Calculated properties

optB86b-vdW run on inverse spinel magnesium ferrite (#74) finished: magnetic moment per atom = 0.01 μB/atom [experiment: MgFe2O4 (spinel, Fd-3m): saturation moment per atom 0.157 μB]